{"formula": "MnGaGe", "sg": "P4/nmm", "case": "Rh substituting for Mn, 1 in 8", "xc": "DFT-PBEsol", "density of states within about 0.4 eV of the Fermi level [states/eV per atom]": 0.575, "spin polarisation near the Fermi level [%]": -39.69, "net spin moment of the cell [μB]": 11.03, "largest spin moment on one atom [μB]": 1.836}
{"formula": "Ti2Mo8Ge3Si3", "sg": "P1", "case": "neutral Si vacancy (site 2 of 2), 32-atom cell", "xc": "HSE12s", "density of states within about 0.4 eV of the Fermi level [states/eV per atom]": 0.416}
{"formula": "Ag3 Ni2 O6 Pt1", "sg": "#12", "case": "neutral O-site vacancy (site 1 of 2), 36 atoms/cell", "xc": "r²SCAN+rVV10", "density of states within about 0.4 eV of the Fermi level [states/eV per atom]": 0.271, "spin polarisation near the Fermi level [%]": 76.83, "net spin moment of the cell [μB]": 9, "largest spin moment on one atom [μB]": 1.530}
{"formula": "Hf2 Mo1 Pt1", "sg": "#123", "case": "W substitutional on Hf, 1 out of 16", "xc": "DFT-r2SCAN", "density of states within about 0.4 eV of the Fermi level [states/eV per atom]": 0.601}